Simulation summary

Crystal, Symmetry, Theory, net magnetic moment μ [μ_B/atom]
ScRuFe2O6, R3, DFT-PBEsol, 0.10